First-principles data

PET-OMat-S (machine-learned potential) gives the point defect B_C (next to 2 C and 2 Si) in CSi (space group Cm) (1/15 substitution) a substitution energy E_sub of -1.57 eV.

revPBE predicts that the (010) surface of Co3NiSi2 (cobalt nickel silicide) (space group P2_1/m) (3.7 Å thick layer) has a work function of 4.55 eV.

optB88-vdW gives NbB2 (niobium boride) (space group Cmmm) a mean density of states in a window of roughly ±0.4 eV centred on E_F of 0.351 states/eV per atom.

r2SCAN+D3(BJ)-ATM predicts that the (110) surface of Ga2AlSb3 (space group C2221) (11.6 Å film) has an ionization potential of 4.68 eV.

HSE06@PBE predicts that In2AlP3 (indium aluminum phosphide) (space group Imm2) has a computed bandgap energy of 2.14 eV.

HSE06@PBE gives a (010)-oriented film of ordered In0.5Al0.5N (approximately 12 Å thick, indexed in the unit cell of the ordered structure) an electron affinity of 3.91 eV.

LDA gives the (111) surface of Pd-In compound Pd3In (space group Pm-3m) (4.5 Å thick layer) a work function of 5.20 eV.

r2SCAN gives the point defect Pb_Al in ordered Ga0.5Al0.5N (space group R3m) (1/7 substitution) a total spin magnetic moment of the cell of 0.988 Bohr magnetons and a largest local spin magnetic moment μ_spin of 0.123 Bohr magnetons.

rev-vdW-DF2 gives AuTlI4 (gold thallium iodide) (space group P2_1/c) (remark: doubtful: the gap is so narrow that the bands may be crossed or inverted) a computed min. direct gap of 0.190 eV.

LDA gives a (001) film of CaGe (about 8 Å thick) a mean density of states in a window of roughly ±0.2 eV centred on E_F of 0.491 states/eV per atom.

PBE gives the point defect B_C in AlAuC2N4 (space group C2/m) (B doping level: 16.7%) a computed largest energy gap near the Fermi level of 2.207 eV and a computed E_LUMO − E_HOMO of 0.000 eV.

rev-vdW-DF2 gives the (11-20) surface of Cd3S2Te (space group P-3m1) (8.0 Å film) (remark: doubtful: it includes the strain energy of another functional's geometry) a γ_surf of 0.58 J/m^2.

SCAN predicts that the point defect Cd_Ga (site 1 of 3) in ordered Ga0.6Al0.4As (space group Cm) (1/9 substitution) (remark: doubtful: it includes the strain energy of another functional's geometry) has a substitution energy E_sub of 1.12 eV.

PBE predicts that AlAs2Ga3N2 (space group Pm) has a mean density of states in a window of roughly ±0.4 eV centred on E_F of 0.061 states/eV per atom.

LDA gives a free-standing 2D crystal of SSnTe (space group P3m1) (3-layer stack) (remark: doubtful) a work function of 5.71 eV.

LDA predicts that the Co-Ag-Cu compound CoAgCu (space group I4mm) has a total magnetic moment per atom of 0.50 μ_B/atom.